We ran SCAN on GaAl$_{2}$As$_{3}$ in P3m1, #156 (remark: doubtful: it includes the strain energy of another functional's geometry) and found that its ΔH$_{f}$ is -0.53 eV/atom.

We ran PBE+D3 on GaAl$_{5}$PSb$_{3}$As$_{2}$ in Pm, #6 (remark: doubtful: it includes the strain energy of another functional's geometry) and found that its ΔH$_{f}$ is -0.29 eV/atom.

When Y4O3S3 in Pm is calculated with RPBE (remark: doubtful: it includes the strain energy of another functional's geometry), the ΔH$_{f}$ is -2.75 eV/atom.

When an ultrathin sheet of In4TeSeS2 in Cm, No. 8 (1-layer) is calculated with LDA (remark: doubtful: it includes the strain energy of another functional's geometry), the ΔH$_{f}$ is -0.43 eV/atom.

When theta-Al2O3 in C2/m is calculated with PBE, the ΔH$_{f}$ is -2.97 eV/atom. Experiment gives Al2O3 (rhombohedral, R-3c) a formation enthalpy of -1675.7 kJ/mol (298 K).

When ScVSi$_{4}$ in F222, #22 is calculated with MACE-MPA-0 (machine-learned potential), the ΔH$_{f}$ is -0.37 eV/atom.

We ran PBEsol on CuAuIn$_{2}$ in Cmmm, #65 and found that its ΔH$_{f}$ is -0.02 eV/atom.

We ran r2SCAN+D3(BJ)-ATM on an atomically thin sheet of TiGePTe$_{2}$ in R3m, #160 (1-layer) and found that its ΔH$_{f}$ is -0.33 eV/atom.

We ran revPBE+D3(BJ) on GaAl4P5 in Imm2 (remark: doubtful: it includes the strain energy of another functional's geometry) and found that its ΔH$_{f}$ is -0.49 eV/atom.

We ran PBE+D3(BJ) on ordered W$_{0.5}$Mo$_{0.5}$Se$_{2}$ in Pmmn, #59 and found that its ΔH$_{f}$ is -0.62 eV/atom.

When Ni$_{4}$Pt$_{2}$RuCoSi$_{8}$ in Cm is calculated with PET-OMat-S (machine-learned potential), the ΔH$_{f}$ is -0.54 eV/atom.

We ran LDA on Pb$_{4}$Sn$_{4}$S$_{4}$Te$_{3}$Se in I4/mmm, #139 and found that its ΔH$_{f}$ is -0.40 eV/atom.

When ZrNbC$_{2}$ in R-3m, #166 is calculated with SevenNet-0 (machine-learned potential), the ΔH$_{f}$ is -0.74 eV/atom.

We ran MACE-MPA-0 (machine-learned potential) on MnTiSb$_{2}$ in P-3m1, #164 and found that its ΔH$_{f}$ is -0.26 eV/atom.

We ran r2SCAN+D3(BJ) on an atomically thin sheet of W$_{2}$MoS$_{4}$Se$_{2}$ in Cm, #8 (1-layer) and found that its ΔH$_{f}$ is -0.81 eV/atom.

We ran rSCAN on Al2In2BP5 in Cm (remark: doubtful: it includes the strain energy of another functional's geometry) and found that its ΔH$_{f}$ is -0.39 eV/atom.

We ran r²SCAN on tungsten digermanide (WGe$_{2}$) in I4/mmm, #139 (remark: doubtful: it includes the strain energy of another functional's geometry) and found that its ΔH$_{f}$ is 0.11 eV/atom.

When Ni$_{3}$Cu$_{3}$Sn$_{2}$ in P-6m2, #187 is calculated with MACE-MPA-0 (machine-learned potential), the ΔH$_{f}$ is -0.10 eV/atom.

We ran PBEsol+D3(BJ) on InGa4Al3Sb4As4 in Pm (remark: doubtful: it includes the strain energy of another functional's geometry) and found that its ΔH$_{f}$ is -0.12 eV/atom.

We ran MACE-MPA-0+D3(BJ) (machine-learned potential) on WMoTe4 in Cm and found that its ΔH$_{f}$ is -0.18 eV/atom.

When LiBiHfTiO$_{6}$ in R3, #146 is calculated with SevenNet-l3i5 (machine-learned potential), the ΔH$_{f}$ is -2.56 eV/atom.

When Ge$_{2}$N$_{2}$O in Cmc2$_{1}$, #36 is calculated with revPBE (remark: doubtful: it includes the strain energy of another functional's geometry), the ΔH$_{f}$ is -0.42 eV/atom.

When SnGeSSe in P2$_{1}$/m, #11 is calculated with PET-OMat-S (machine-learned potential) (remark: doubtful: it includes the strain energy of another functional's geometry), the ΔH$_{f}$ is -0.33 eV/atom.

We ran PBE on Ga$_{2}$BAl$_{3}$N$_{6}$ in P31m, #157 and found that its ΔH$_{f}$ is -0.97 eV/atom.

We ran PET-OMat-S (machine-learned potential) on PbSnTe$_{2}$ in R-3m, #166 and found that its ΔH$_{f}$ is -0.35 eV/atom.

We ran PBE on CaFCl in P6$_{3}$/mmc, #194 and found that its ΔH$_{f}$ is -3.11 eV/atom.

We ran PBE on LiRuIn$_{2}$ in Fm-3m, #225 (remark: doubtful: it includes the strain energy of another functional's geometry) and found that its ΔH$_{f}$ is -0.13 eV/atom.

We ran PBE on Hf$_{2}$ZrTi$_{3}$H$_{6}$ in Pm, #6 and found that its ΔH$_{f}$ is -0.36 eV/atom.

We ran MACE-MPA-0 (machine-learned potential) on tin dioxide (SnO$_{2}$) in P6$_{4}$22, #181 and found that its ΔH$_{f}$ is -1.44 eV/atom. Experimentally, SnO2 (tetragonal, P42/mnm) has a formation enthalpy of -577.6 kJ/mol (298.15 K).

We ran PET-OMat-S (machine-learned potential) on Cu$_{2}$Ag$_{4}$GaSn in Amm2, #38 and found that its ΔH$_{f}$ is 0.04 eV/atom.

When NbMoN$_{2}$ in P-6m2, #187 is calculated with r²SCAN, the ΔH$_{f}$ is -0.84 eV/atom.

When GaAlIn2O6 in Pm is calculated with PBE+D3(BJ) (remark: doubtful: it includes the strain energy of another functional's geometry), the ΔH$_{f}$ is -1.86 eV/atom.